1. orthorhombic Al₅As₃PSb(010) surface (space group Imm2), 4.1 Å thick film: GGA-PBEsol (remark: doubtful: it includes the strain energy of another functional's geometry) γ_surf 0.64 J/m^2